| Crystal | System | Method | Bond length d_Y–F in the product for the bond formed in the reaction [angstrom] |
|---|---|---|---|
| bare (111) surface of cubic bixbyite Y2O3 | etch step *Y + *OH + HF(g) → *Y-F + H2O(g) (HF turning OH into H2O; once the site has reacted with 1 HF), computational cell spanning 1.94 nm² in the surface plane | r2SCAN+rVV10 | 2.33 |